Computed values

| formula | symmetry | case | functional | remark | result |
|---|---|---|---|---|---|
| Ru(0001) (clean surface) | - | Ru atom (in C14H16Ru; bonded to 10 C, and to Ru of the surface) of reacted Ru(EtCp)2 (split into C14H16Ru (on Ru) and 2 × H (on Ru)), coverage 0.99 × 10¹⁴ cm⁻² | r2SCAN ΔSCF on r2SCAN+rVV10 geometries | its lab check passed, but had no case like this; other products may be lower; less sure for a transition metal in a compound | EB(Ru 3d5/2) (EF = 0, calibrated to one experimental line) 280.39 eV; ruthenium 3d5/2 core-electron binding energy shift (ΔCEBE) from the same level in the substrate 0.40 eV; ΔBE_initial(Ru 3d5/2) vs. substrate peak -0.31 eV; final-state (screening) contribution to the Ru 3d5/2 binding energy shift from the substrate line 0.71 eV |
| Al2Mg | I41/amd | - | GGA-PBEsol | not checked against measurements | λe-ph 0.461; transport electron-phonon coupling constant λtr along a 0.404; transport electron-phonon coupling constant λtr along c 0.411; logarithmically averaged phonon energy ħω_log 21.5 meV |
| SrRuO3/t-BaTiO3 (P4mm)/SrRuO3 (001) junction with SrO-terminated electrodes at zero bias (short circuit) | - | thickness 17 cation planes, terminated by TiO2, in-plane biaxial strain -1%, SrRuO3 in the cubic perovskite structure strained to match the ferroelectric, abrupt junctions, single-domain state, plane 1 at the interface that P points away from | r2SCAN+rVV10 | not checked against measurements | local cation–anion polar displacement normal to the interface at cation plane 1 0.12 Å; local cation–anion polar displacement normal to the interface at cation plane 2 0.10 Å; local cation–anion polar displacement normal to the interface at cation plane 3 0.11 Å; local cation–anion polar displacement normal to the interface at cation plane 4 0.10 Å; local cation–anion polar displacement normal to the interface at cation plane 5 0.12 Å; local cation–anion polar displacement normal to the interface at cation plane 6 0.10 Å |
| 4H-SiC | P63mc | ruthenium interstitial, charge-state-specific ground-state geometry | HSE06 hybrid DFT | not checked against measurements | ε(2+/1+) − Ev 2.09 eV; pressure derivative of the (+2/+1) level position above the valence-band maximum 12 meV/GPa; d[EC − ε(+2/+1)]/dP -10 meV/GPa |